First-principles data

1. W2SeS3 (Cm, no. 8): HSE06@PBE calculated energy gap 1.34 eV
2. Tl2VCS(11-20) (P-6m2, no. 187), 3.5 Å film: DFT (LDA) (remark: doubtful: it includes the strain energy of another functional's geometry) E_surf 0.82 J m-2
3. PtZnGa2Al2 (R3m, no. 160), substitutional Cd impurity at the Al site (Cd_Al) (4-fold site), 12.5% Cd: DFT-PBEsol density of states within about 0.4 eV of the Fermi energy 0.321 states/eV per atom
4. Li2SbNbO6 (R3, no. 146): DFT-PBE atomic volume 10.7 A^3/atom
5. ZrTa4C5 (C2/m, no. 12): DFT-PBE density of states within about 0.4 eV of the Fermi energy 0.298 states/eV per atom
6. Ag3In2BiO6(010) (C2/m, no. 12), 15.3 Å film: HSEsol conduction band minimum below the vacuum level 3.10 eV
7. rock-salt LiCl (Fm-3m): DFT-PBE (remark: doubtful) mh* (harmonic average over directions) 1.184 mₑ
8. Ti2SnS3Se3, sheet: DFT-PBE formation energy per atom -0.87 eV atom⁻¹
9. niningerite (magnesium sulphide), substitutional Sb impurity at the S site (Sb_S), 1 in 27: DFT-HSE06 M_tot per cell 1 μB, largest on-site spin moment 0.308 μB
10. Sr2ZrTiO6(100) (I4/m, no. 87), 11.2 Å film: DFT-PBE (remark: doubtful: it includes the strain energy of another functional's geometry) E_surf 0.94 J m-2
11. Pt3TeSSe4, sheet: DFT-PBEsol formation energy per atom -0.34 eV atom⁻¹
12. tantalum disilicide (TaSi2) (P3_112, no. 151), substitutional Mo impurity at the Ta site (Mo_Ta), 1 in 9: PET-OMat-S (machine-learned potential) energy of substitution 0.07 eV
13. GeSn3O8 (Immm, no. 71), substitutional Cl impurity at the O site (Cl_O) (site 3 of 3), 1 in 16: DFT-r2SCAN a 6.343 Å, b-axis length 7.019 Å, length of lattice vector c 6.649 Å, avg. dopant–NN distance (3 neighbors) 2.399 Å, ΔV_atom/V_atom 7.840 %
14. Fe2CoNi (P4/mmm, no. 123): DFT-PBE net magnetization 2.05 Bohr magnetons per atom
15. ruthenium metal (Ru) (Fm-3m, no. 225), neutral Ru vacancy (V_Ru), 27-atom cell, from the pure elements: RPBE (remark: doubtful: it includes the strain energy of another functional's geometry) formation energy E_f 2.19 eV
16. Hg2STe (R3m): DFT (LDA) calculated energy gap 0.00 eV
17. TaNbN2 (Cm, no. 8), neutral Ta-on-Nb antisite defect (Ta_Nb) (site 2 of 2), 24-atom cell: DFT-r2SCAN avg. 1NN radial relaxation around the defect (+ outward, − inward) -0.013 Å, maximum displacement of a host atom from its unrelaxed position 0.014 Å
18. InGaAs2(11-20) (P3m1, no. 156), 10.5 Å film: HSE03 calculated minimum vertical band gap 1.295 eV; vs experimental value: Ga0.5In0.5As (alloy, F-43m): band gap 0.72 eV (polycrystal, 300 K, direct, n = 5e16 to 2.5e18 cm-3, photoconductivity)
19. Pt7PdGeSi7 (Pm, no. 6), neutral Pt monovacancy (V_Pt) (site 1 of 7), 32-atom cell, from the pure elements: PET-OMAD-S (machine-learned potential) formation energy E_f 2.16 eV
20. PbGe3 (P-4m2, no. 115), neutral Ge monovacancy (V_Ge) (next to 2 Ge and 2 Pb), 32-atom cell, Ge-rich: DFT (LDA) formation energy E_f 1.25 eV
21. Ta2VB6 (R-3m, no. 166): PET-MAD-S 1.6 (machine-learned potential) formation energy per atom -0.73 eV atom⁻¹
22. TiHf2Si6 (C222, no. 21), neutral Hf monovacancy (V_Hf), 36-atom cell, from the pure elements: DFT-PBE (remark: doubtful: it includes the strain energy of another functional's geometry) formation energy E_f 3.89 eV
23. CoNiGeSi3, (11-20) film, about 8 Å thick, with Pt for the outermost Co: DFT-PBEsol vacuum work function 4.78 eV
24. Ge5Si3 (Cm, no. 8), substitutional P impurity at the Si site (P_Si) (site 1 of 3), 8.33% P: DFT-PBEsol calculated gap between the highest occupied and lowest unoccupied levels 0.000 eV
25. Sb2SeTe2 (R3m, no. 160), sheet, 3 layers: DFT-HSE06 (remark: doubtful) ionization energy 5.49 eV
26. Pb, (001) film, about 7 Å thick: DFT-r2SCAN density of states within about 0.2 eV of the Fermi energy 0.774 states/eV per atom
27. Hf3Ti2Ga3 (P63/mcm), neutral Ga-on-Hf antisite, 32-atom cell, from the pure elements: SevenNet-0 (machine-learned potential) formation energy E_f 0.43 eV
28. SnGeS2Se2 (C2/m, no. 12), sheet, 2 layers: r2SCAN+D3(BJ) ionization energy 6.08 eV
29. MoTaTe4 (P-6m2), neutral Mo-on-Ta antisite, 24-atom cell: SCAN (remark: doubtful: the cells may differ in a second way, such as a distortion that only some of them made, so their differences needn't come from the stated change) density of states within about 0.4 eV of the Fermi energy 0.312 states/eV per atom
30. magnesium dichloride (MgCl2) (Pmma, no. 51): DFT-HSE06 calculated minimum vertical band gap 5.820 eV; vs experimental value: MgCl2 (R-3m): band gap 9.2 eV
31. ZrTa2C3 (P-3m1, no. 164), substitutional vanadium impurity at the Zr site, 1 in 4: DFT-r2SCAN a 3.182 Å, length of lattice vector c 7.803 Å, avg. dopant–NN distance (6 neighbors) 2.244 Å, ΔV_atom/V_atom -2.381 %
32. NaCoOTe (R3m), (11-20) surface, 4.9 Å film: DFT-r2SCAN (remark: doubtful: the cells may differ in a second way, such as a distortion that only some of them made, so their differences needn't come from the stated change) net magnetization 0.67 Bohr magnetons per atom